Crystal	System	Functional	Remark	Mean Cl-Ru ICOHP for added chlorine bonded to 1 Ru [eV]	Mean ICOBI per Cl–Ru bond, added Cl with 1 Ru neighbors
Cl/Ru(0001) with 15.9 Cl atoms nm⁻² adsorbed on the originally clean surface	0.76 nm^2 surface supercell	r2SCAN+rVV10	a rebuilt layer, which a real surface needn't reach; from a provisional projection	-3.78	0.71